{"formula": "Hg2WO4 (mercurous tungstate)", "sg": "C2/c, #15", "xc": "PBEsol", "atomic volume [Å^3/atom]": 16}
{"formula": "CsRbAlGaS4", "sg": "C2, #5", "xc": "vdW-DF2", "average electron effective mass [m₀]": 0.35}
{"formula": "BS (boron monosulfide)", "sg": "P-3m1, #164", "xc": "HSE06+D3", "ρ [g cm⁻³]": 2.551, "average nearest-neighbour interatomic distance [Å]": 1.817, "lattice constant a [Å]": 3.027, "lattice parameter c [Å]": 7.033, "⟨d⟩ from the S site to its 3 NNs [Å]": 1.933}
{"formula": "Zr2TiNi", "sg": "P4/mmm", "xc": "PBEsol", "DOS within ~0.2 eV of EF [states/eV per atom]": 0.991, "⟨vF⟩ [10⁵ m/s]": 2.841, "arithmetic mean of the Voigt and Reuss shear moduli [GPa]": 43.32, "Young's modulus (Voigt–Reuss–Hill average) [GPa]": 116.5, "C11 [GPa]": 199.0, "C12 [GPa]": 76.78}
{"formula": "MoNiSi2", "sg": "Cm, #8", "xc": "MACE-MPA-0 (machine-learned potential)", "remark": "without LO-TO splitting", "highest optical phonon frequency at Γ [cm^-1]": 289}
{"formula": "CsLiSO4 (cesium lithium sulfate)", "sg": "F-43m, #216", "xc": "AM05", "remark": "doubtful", "hole eff. mass (directional harmonic avg.) [m₀]": 2.969}
{"formula": "PbZnS2", "sg": "Pmn2_1, #31", "xc": "optPBE-vdW", "remark": "without LO-TO splitting", "highest optical phonon frequency at Γ [cm^-1]": 316}
{"formula": "Al4N3P", "sg": "Cm, #8", "xc": "PET-MAD-S 1.6+D3(BJ) (machine-learned potential)", "E_form [eV atom⁻¹]": -1.2}